[DFT-PBEsol] orthorhombic Fe4Pt3Pd [Cmmm, orthorhombic]: near-Fermi-level density of states (DOS, window half-width ≈ 0.4 eV) = 0.752 states/eV per atom, spin polarization around the Fermi energy = -49.33 %, maximum local spin moment = 2.965 μ_B
[DFT (LDA)] hexagonal CaAgGe [P-62m, hexagonal], indium substituting for silver, 11.1% In: near-Fermi-level density of states (DOS, window half-width ≈ 0.4 eV) = 0.486 states/eV per atom
[DFT-r2SCAN] B2 RuAl [Pm-3m]: near-Fermi-level density of states (DOS, window half-width ≈ 0.4 eV) = 0.734 states/eV per atom
[DFT-PBEsol] C15 CaAl2 [Fd-3m, cubic], zirconium substituting for calcium, 6.25% Zr: near-Fermi-level density of states (DOS, window half-width ≈ 0.4 eV) = 0.481 states/eV per atom
[r2SCAN+D3(BJ)] hexagonal NbMoS2Se2 [P-6m2, hexagonal] (remark: doubtful): near-Fermi-level density of states (DOS, window half-width ≈ 0.4 eV) = 0.411 states/eV per atom
[DFT-r2SCAN] C15 ZrW2, neutral zirconium vacancy, 24-atom cell: near-Fermi-level density of states (DOS, window half-width ≈ 0.4 eV) = 0.721 states/eV per atom
[DFT-PBE] tetragonal Zr2As3Se [P4mm, tetragonal]: near-Fermi-level density of states (DOS, window half-width ≈ 0.4 eV) = 0.251 states/eV per atom
[DFT-r2SCAN] tetragonal TiW4Ru5 [P4/mmm, tetragonal]: near-Fermi-level density of states (DOS, window half-width ≈ 0.4 eV) = 0.812 states/eV per atom